Calculated properties

## Sr3Co2IrO9 (C2, No. 5)
r2SCAN+U results
m*_DOS (electrons): 4.8 m_0
conduction band effective density of states Nc at 300 K: 2.6e+20 cm⁻³
energy distance to the next-lowest conduction band with the same spin orientation: 0.15 eV
hole mass: 5.4 m_0
mh* (DOS): 10 m_0
valence band effective density of states Nv at 300 K: 8.5e+20 cm⁻³

## RbKAuP (P21/m, No. 11)
r2SCAN+rVV10 results
m*_DOS (electrons): 0.39 m_0
conduction band effective density of states Nc at 300 K: 6.2e+18 cm⁻³
E_CB2 − E_CB1: 0.79 eV
hole mass: 2.6 m_0
mh* (DOS): 2.3 m_0
valence band effective density of states Nv at 300 K: 9e+19 cm⁻³

## Y2WO6 (yttrium oxytungstate) (P2/c, No. 13)
r²SCAN results
m*_DOS (electrons): 12 m_0
conduction band effective density of states Nc at 300 K: 1e+21 cm⁻³
E_CB2 − E_CB1: 0.00 eV
hole mass: 5.7 m_0
mh* (DOS): 7.0 m_0
valence band effective density of states Nv at 300 K: 4.7e+20 cm⁻³

## CH6ClN2NaO2 (Pmn21)
r2SCAN+rVV10 results
m*_DOS (electrons): 0.58 m_0
conduction band effective density of states Nc at 300 K: 1.1e+19 cm⁻³
E_CB2 − E_CB1: 0.30 eV
hole mass: 5.2 m_0
mh* (DOS): 9.1 m_0
valence band effective density of states Nv at 300 K: 6.9e+20 cm⁻³

## Ba4Cu3SnO9 (Pm-3n, No. 223)
r²SCAN results
m*_DOS (electrons): 0.71 m_0
conduction band effective density of states Nc at 300 K: 1.5e+19 cm⁻³
energy distance to the next-lowest conduction band with the same spin orientation: 1.24 eV
hole mass: 1.1 m_0
mh* (DOS): 2.5 m_0
valence band effective density of states Nv at 300 K: 1e+20 cm⁻³

## Rb2CdCrCl6 (I4/mmm)
r2SCAN+U+rVV10 results
m*_DOS (electrons): 0.62 m_0
conduction band effective density of states Nc at 300 K: 1.2e+19 cm⁻³
energy distance to the next-lowest conduction band with the same spin orientation: 3.10 eV
separation between Ec↑ and Ec↓: 1.31 eV
hole mass: 1.2 m_0
mh* (DOS): 0.83 m_0

## ZnNiGeO4 (Cmcm, No. 63)
r2SCAN+U results
m*_DOS (electrons): 0.30 m_0
conduction band effective density of states Nc at 300 K: 4.1e+18 cm⁻³
energy distance to the next-lowest conduction band with the same spin orientation: 1.62 eV
hole mass: 2.3 m_0
mh* (DOS): 2.3 m_0
valence band effective density of states Nv at 300 K: 8.7e+19 cm⁻³

## SnS2 (tin disulfide) (R-3m, No. 166)
r2SCAN+rVV10 results
m*_DOS (electrons): 1.8 m_0
conduction band effective density of states Nc at 300 K: 6.2e+19 cm⁻³
E_CB2 − E_CB1: 0.00 eV
hole mass: 1.3 m_0
mh* (DOS): 6.2 m_0
valence band effective density of states Nv at 300 K: 3.9e+20 cm⁻³

## HgZnTe2 (P-4m2, No. 115)
r2SCAN+rVV10 results
m*_DOS (electrons): 0.051 m_0
conduction band effective density of states Nc at 300 K: 2.9e+17 cm⁻³
E_CB2 − E_CB1: 1.70 eV
hole mass: 0.41 m_0
mh* (DOS): 0.84 m_0
valence band effective density of states Nv at 300 K: 1.9e+19 cm⁻³

## C10H10CuN2O4 (P-1, No. 2)
r2SCAN+rVV10 results
m*_DOS (electrons): 17 m_0
conduction band effective density of states Nc at 300 K: 1.7e+21 cm⁻³
energy distance to the next-lowest conduction band with the same spin orientation: 0.41 eV
mh* (DOS): 21 m_0
valence band effective density of states Nv at 300 K: 2.5e+21 cm⁻³
separation of the two highest valence bands in the VBM spin channel: 0.35 eV

## Zr(SeO3)2 (zirconium selenite) (P-3m1, No. 164)
r2SCAN+rVV10 results
m*_DOS (electrons): 2.4 m_0
conduction band effective density of states Nc at 300 K: 9.3e+19 cm⁻³
E_CB2 − E_CB1: 0.00 eV
hole mass: 2.2 m_0
mh* (DOS): 2.3 m_0
valence band effective density of states Nv at 300 K: 8.8e+19 cm⁻³

## Ag2VO3F (P21/c, No. 14)
r²SCAN results
m*_DOS (electrons): 9.8 m_0
conduction band effective density of states Nc at 300 K: 7.8e+20 cm⁻³
E_CB2 − E_CB1: 0.00 eV
hole mass: 3.5 m_0
mh* (DOS): 3.5 m_0
valence band effective density of states Nv at 300 K: 1.6e+20 cm⁻³

## Sr3CaIrO6 (R-3c, No. 167)
r²SCAN results
m*_DOS (electrons): 3.7 m_0
conduction band effective density of states Nc at 300 K: 1.8e+20 cm⁻³
energy distance to the next-lowest conduction band with the same spin orientation: 0.00 eV
separation between Ec↑ and Ec↓: 2.80 eV
hole mass: 2.7 m_0
mh* (DOS): 3.5 m_0

## natrochalcite-type NaNi2Mo2O10H3
r2SCAN+U results
m*_DOS (electrons): 8.4 m_0
conduction band effective density of states Nc at 300 K: 6.1e+20 cm⁻³
energy distance to the next-lowest conduction band with the same spin orientation: 0.00 eV
hole mass: 3.9 m_0
mh* (DOS): 7.1 m_0
valence band effective density of states Nv at 300 K: 4.8e+20 cm⁻³

## LiAlF4 (P21/c)
r²SCAN results
m*_DOS (electrons): 0.61 m_0
conduction band effective density of states Nc at 300 K: 1.2e+19 cm⁻³
E_CB2 − E_CB1: 3.98 eV
hole mass: 3.8 m_0
mh* (DOS): 7.7 m_0
valence band effective density of states Nv at 300 K: 5.3e+20 cm⁻³

## PbYF5 (C2/c)
r²SCAN results
m*_DOS (electrons): 1.3 m_0
conduction band effective density of states Nc at 300 K: 3.6e+19 cm⁻³
E_CB2 − E_CB1: 0.11 eV
hole mass: 4.0 m_0
mh* (DOS): 6.1 m_0
valence band effective density of states Nv at 300 K: 3.8e+20 cm⁻³

## Tl2HgBr4 (C2/m, No. 12)
r2SCAN+rVV10 results
m*_DOS (electrons): 1.0 m_0
conduction band effective density of states Nc at 300 K: 2.6e+19 cm⁻³
E_CB2 − E_CB1: 1.77 eV
hole mass: 1.1 m_0
mh* (DOS): 2.2 m_0
valence band effective density of states Nv at 300 K: 8.4e+19 cm⁻³

## Sr2AlV11O22 (Amm2)
r2SCAN+U results
m*_DOS (electrons): 5.9 m_0
conduction band effective density of states Nc at 300 K: 3.6e+20 cm⁻³
energy distance to the next-lowest conduction band with the same spin orientation: 0.03 eV
hole mass: 13 m_0
mh* (DOS): 9.5 m_0
valence band effective density of states Nv at 300 K: 7.3e+20 cm⁻³

## Cs3Rb2CeF9 (P-3m1, No. 164)
r²SCAN results
m*_DOS (electrons): 34 m_0
conduction band effective density of states Nc at 300 K: 5.1e+21 cm⁻³
E_CB2 − E_CB1: 0.24 eV
mh* (DOS): 39 m_0
valence band effective density of states Nv at 300 K: 6.2e+21 cm⁻³
VB1–VB2 splitting: 0.00 eV

## MnNbO3 (P-1, No. 2)
r2SCAN+U results
m*_DOS (electrons): 2.4 m_0
conduction band effective density of states Nc at 300 K: 9.2e+19 cm⁻³
energy distance to the next-lowest conduction band with the same spin orientation: 0.72 eV
hole mass: 3.0 m_0
mh* (DOS): 5.4 m_0
valence band effective density of states Nv at 300 K: 3.2e+20 cm⁻³

## CaCdSbI (R-3m)
r2SCAN+rVV10 results
m*_DOS (electrons): 0.39 m_0
conduction band effective density of states Nc at 300 K: 6.2e+18 cm⁻³
E_CB2 − E_CB1: 0.92 eV
hole mass: 0.66 m_0
mh* (DOS): 1.6 m_0
valence band effective density of states Nv at 300 K: 5e+19 cm⁻³

## ThNiSn (F-43m)
r²SCAN results
m*_DOS (electrons): 1.8 m_0
conduction band effective density of states Nc at 300 K: 5.8e+19 cm⁻³
E_CB2 − E_CB1: 1.81 eV
hole mass: 0.65 m_0
mh* (DOS): 3.3 m_0
valence band effective density of states Nv at 300 K: 1.5e+20 cm⁻³

## LiTlRuCl6 (P312, No. 149)
r2SCAN+rVV10 results
m*_DOS (electrons): 24 m_0
conduction band effective density of states Nc at 300 K: 2.9e+21 cm⁻³
energy distance to the next-lowest conduction band with the same spin orientation: 0.00 eV
hole mass: 16 m_0
mh* (DOS): 11 m_0
valence band effective density of states Nv at 300 K: 8.7e+20 cm⁻³

## KNaAl2H8 (R-3m, No. 166)
r²SCAN results
m*_DOS (electrons): 0.61 m_0
conduction band effective density of states Nc at 300 K: 1.2e+19 cm⁻³
E_CB2 − E_CB1: 0.33 eV
hole mass: 1.7 m_0
mh* (DOS): 6.0 m_0
valence band effective density of states Nv at 300 K: 3.7e+20 cm⁻³